Q: What does PET-OMAD-S (machine-learned potential) give for Cd$_3$ZnTe$_4$ [No. 26]?
A: The volume is 33 Å³ per atom.

Q: What does GGA-PBEsol give for MnPd10 [C2/m]?
A: The volume is 14 Å³ per atom.

Task: estimate the MACE-MPA-0 (machine-learned potential) result for CuNi$_5$Sb$_2$ [No. 139].
Answer: volume 13 Å³ per atom

Task: estimate the GGA-PBEsol result for Y$_3$MnAl$_3$SiGe [No. 174].
Answer: volume 19 Å³ per atom